Simulation summary

A free-standing 0.67 nm thick (110) film of Rh (Fm-3m) (5 atomic layers, with 9.8 Cl atoms/nm² adsorbed in an ordered layer on the top face, 300 K, current along [001]) was studied in PBEsol on rescaled r2SCAN geometries (remark: not checked against measurements; functionals differ widely on its moments; the adsorbed atoms are so close that they probably repel and overlap), where its ballistic conductance per width (Fermi level shifted by -0.2 eV) equals 11.8 G₀/nm, its ballistic conductance per width (Fermi level shifted by -0.1 eV) equals 12.6 G₀/nm, its ballistic conductance per width (Fermi level shifted by +0.1 eV) equals 11.1 G₀/nm and its ballistic conductance per width (Fermi level shifted by +0.2 eV) equals 12.0 G₀/nm.

Within rev-vdW-DF2, Ni adsorbed on free-standing monolayer 1T-HfSe2 (remark: not checked against measurements) is found to have a binding energy of the free neutral atom to the sheet (positive if bound) of 4.26 eV.

an m-ZrO2 (100) slab in vacuum (P21/c, 6 cation layers) (clean surface, 1×2 supercell) was studied in r2SCAN+rVV10 (remark: not checked against measurements), where its mean bond length in cation layer 1 (counted from the surface, mean of both faces) equals 2.086 Å, its mean bond length in cation layer 2 (counted from the surface, mean of both faces) equals 2.139 Å and its mean bond length in cation layer 3 (counted from the surface, mean of both faces) equals 2.143 Å.

CH3CCHCCH3(ads) on θ-CuAl2(001) (Al-term., 10.9 O/nm² preadsorbed) (A = 1.46 nm²) was studied in RPBE//rev-vdW-DF2 (remark: the same calculation in rev-vdW-DF2 missed its lab check on clean surfaces; the surface itself rearranges; the layer has a lower arrangement that the search missed; may include a further rebuilding of the surface), where its formation energy (against CH4(g) and H2(g)) equals 6.57 eV and its change in adsorption energy from the clean surface (positive if weaker) equals 0.96 eV.

RuO4 adsorbed on bare W(110) (coverage 0.88 per nm², intact) was studied in r2SCAN+rVV10 (remark: partly dissociated, with a bond stretched by over 18%; at best metastable, as a reacted form is lower in r2SCAN+rVV10), where its deformation energy of the surface equals 0.28 eV, its deformation energy of the adsorbate equals 8.52 eV, its interaction energy of the deformed adsorbate and surface equals -17.00 eV, its nonlocal dispersion term of the adsorption energy equals -0.54 eV, its zero-point energy change on adsorption equals -0.02 eV and its highest harmonic wavenumber of the adsorbate equals 977 cm-1.

the saddle point for the gas-phase RhCl(CO)2 + SiH2Cl2 → RhH(CO)2 + SiHCl3 ligand-exchange reaction (2-step reaction in the singlet state, step 2) was studied in ωB97X-D3(BJ), where its magnitude of the imaginary frequency equals 50 cm-1, its Rh-Si distance (additional bond between the two reactants) equals 2.49 Å, its Rh-Si Mayer bond order (additional bond between the two reactants) equals 0.62 and its total Hirshfeld charge on the first reactant's atoms equals 0.12 e.

4H-SiC (P63mc) with P on 1.56% of the Si sites (7.6×10²⁰ cm⁻³) (periodic array of neutral dopants, site beside 4 C (quasi-cubic), at the undoped r2SCAN lattice, site symmetry 3m, no spin-orbit coupling) was studied in TASK on r2SCAN geometries (remark: the same calculation in HSE06 missed its lab check; another form is close in energy, and other methods may prefer it), where its theoretical change in the band gap on doping (between the host-like band edges) equals -0.036 eV.

a 5-atom Co cluster on the bare TiC(100) surface was studied in r2SCAN+rVV10 (remark: this method missed its lab check; reactions weren't searched for, so a lower one may exist), where its energy of a form that breaks surface bonds, relative to the lowest intact form equals -0.17 eV.

one gold atom on an unsupported 1T-ZrS2 monolayer with two sulfur vacancies, one on each side, at the closest possible distance was studied in HSE06+rVV10 on r2SCAN+rVV10 geometries (remark: not checked against measurements; the empty opening is metastable; leaving the opening costs more), where its barrier to pass through the sheet from where it lands equals 1.17 eV.

Within r2SCAN meta-GGA, a Ga atom (neighbours O at 1.82, 1.82, 1.87 and 1.88 Å; nearest metal Ga at 3.08 Å; 4.44 Å from the defect) at interstitial H (charge 0; as H on metal; nearest metals Zn at 1.9 Å, Ga at 2.7 Å, Ga at 3.0 Å, Ga at 3.2 Å and Zn at 3.4 Å) in amorphous indium gallium zinc oxide with an atomic ratio of In:Ga:Zn = 1:2:1 (remark: a learned potential made the glass; the structure isn't a minimum in HSE06; this method's Ga and In couplings were 30 to 70% too small in two measured radicals; the isotropic part lacks core polarization; this form is never the stable one in HSE06) is found to have an isotropic ⁶⁹Ga hyperfine coupling of 20.8 MHz, a principal ⁶⁹Ga hyperfine value (smallest in size) of 17.9 MHz, a principal ⁶⁹Ga hyperfine value (middle in size) of 18.3 MHz and a principal ⁶⁹Ga hyperfine value (largest in size) of 26.2 MHz.

Within r2SCAN+rVV10, the reaction Si-H* + MoCp2H2 → Si-MoH(C5H5)2* + H2 (MoCp2H2 = bis(cyclopentadienyl)dihydridomolybdenum) on Si(100)-(2×1) with two H per dimer, one on each dimer atom (supercell area of 1.18 nm²) is found to have a H-H distance at the transition state (a bond that the reaction forms) of 1.33 Å, a Mo-Si distance at the transition state (a bond that the reaction forms) of 2.73 Å, a Si-H distance at the transition state (a bond that the reaction breaks) of 1.74 Å, a Mo-H distance at the transition state (a bond that the reaction breaks) of 1.82 Å and a lower bound on the transition state's imaginary frequency of 499 cm-1.

SiH2Cl2 adsorbed on hydroxylated hexagonal La2O3(0001), with 10.0 OH per nm² (coverage 0.83 per nm², reacted: split into SiH2 (on O) and 2 × Cl (on La), 2 Si-Cl bonds opened) was studied in RPBE-D3//r2SCAN+rVV10 (remark: not checked against measurements; one of several forms of this termination; the surface is metastable, as it has a lower form; other products may be lower), where its reactive adsorption energy from the gas (negative if exothermic) equals -2.87 eV.

Within PBE0-D3(BJ)//ωB97X-D3(BJ), the reaction NiPr(g) + e⁻ → (CH3)2CN⁺(g, rearranged) + H⁻(g) + e⁻ (parent molecule: isopropylnitrene) (remark: not checked against measurements) is found to have a thermochemical threshold energy at 0 K of 6.89 eV.

A15 GaMo3 (r2SCAN-optimized geometry) was studied in DFT (PBEsol), where its product ρλ of resistivity and mean free path (constant mean free path) equals 13.5 ×10⁻¹⁶ Ω m².

the gas-phase reaction NbF4(NHtBu) → NbF4 + NHtBu was studied in PBE0-D3(BJ), where its Nb-N distance to the leaving ligand in the reactant equals 1.925 Å, its total Wiberg-Mayer bond order to the leaving ligand equals 1.16, its relaxed force constant of the bond that breaks equals 388 N/m, its Bader charge on the leaving ligand in the reactant equals -0.35 e and its electronic dissociation energy to unrelaxed fragments equals 403 kJ/mol.

The reaction C6H6N* + H* → aniline at a full inhibitor layer of aniline (bound by aniline + OH* → C6H6N* + H2O; 3.6 per nm²) on wz-CoO(0001) with 5.7 bridging OH nm⁻², as a model of the native oxide on cobalt (supercell area of 1.40 nm²) was studied in transition-state theory on rev-vdW-DF2//r2SCAN+rVV10 (remark: r2SCAN+rVV10 missed its lab check on layers' densities and losses; a lower path may exist; other bonds change too; this method nearly closes the oxide's gap), where its log10 of the net rate per site in s⁻¹, ignoring competing reactions (150 °C) equals 3.5, its log10 of the net rate per site in s⁻¹, ignoring competing reactions (250 °C) equals 6.0, its log10 of the net rate per site in s⁻¹, ignoring competing reactions (350 °C) equals 7.3 and its log10 of the net rate per site in s⁻¹, ignoring competing reactions (450 °C) equals 8.1.